Calculated properties

rhombohedral Be3HgSe7Zn3 [#160], in the unit cell of Be3HgZn3S7
functional: DFT (PBEsol)
m_h* (harmonic average over directions): 0.502 m0

trigonal Ca4NbO9Ta [#158]
functional: DFT (r2SCAN)
remark: doubtful
m_h* (harmonic average over directions): 6.069 m0

triclinic nitrogen (N) [#2]
functional: r2SCAN+D3(BJ)
remark: doubtful
m_h* (harmonic average over directions): 5.303 m0

rhombohedral AlAsCdTe [#160]
functional: DFT (PBEsol)
m_h* (harmonic average over directions): 0.143 m0
isotropic shear modulus μ (Hill approximation): 23.43 GPa
VRH-averaged elastic modulus E: 61.33 GPa
C11: 85.93 GPa
C12: 34.54 GPa

triclinic InS3SbSe [#1]
functional: rSCAN
m_h* (harmonic average over directions): 1.145 m0

Al2GeSe [I-42d]
functional: r2SCAN+D3(BJ)
m_h* (harmonic average over directions): 0.528 m0

CsH5P2O8 [P-1], +3% biaxial strain in the (100) plane
functional: DFT (r2SCAN)
remark: doubtful
m_h* (harmonic average over directions): 9.157 m0

rhombohedral F3O3Tl3W [#146], at 4 gigapascals
functional: AM05
m_h* (harmonic average over directions): 1.978 m0

C6H3Cl3 [C2/c], at 1 GPa
functional: r2SCAN+rVV10
m_h* (harmonic average over directions): 1.610 m0

monoclinic O8S2Sn [#12]
functional: DFT (r2SCAN)
remark: doubtful
m_h* (harmonic average over directions): 5.504 m0

orthorhombic Au2CdS4Sn [#31], in the unit cell of Au2CdGeS4
functional: DFT (r2SCAN)
remark: doubtful
m_h* (harmonic average over directions): 0.803 m0

tetragonal AuCd2InS4 [#121]
functional: LMBJ
m_h* (harmonic average over directions): 0.643 m0

La2WO6 [Pmn21], -2.25% biaxial strain in the (001) plane, other dimensions held
functional: hybrid DFT (HSE06)
remark: doubtful
m_h* (harmonic average over directions): 2.310 m0

gamma-tellurium dioxide, [001] axis strained uniaxially by +2%
functional: rVV10
m_h* (harmonic average over directions): 3.384 m0
strain energy: 0.822 meV/atom
uniaxial stress σ (positive in tension): 0.781 GPa

cubic Br6Cs2KY [#225], +2.4% (001) biaxial strain
functional: DFT (PBEsol)
remark: doubtful
m_h* (harmonic average over directions): 1.788 m0

β-tellurium trioxide, [0001] axis strained uniaxially by -1.6%
functional: DFT (PBEsol)
m_h* (harmonic average over directions): 2.502 m0
strain energy: 1.734 meV/atom
uniaxial stress σ (positive in tension): -2.920 GPa